First-principles data

formula & symmetry & theory & remark & top zone-centre optical mode [cm-1] \\
\hline
tetragonal Sc$_{5}$Co$_{4}$Fe & P4/mmm & r2SCAN meta-GGA & without LO-TO splitting & 303 \\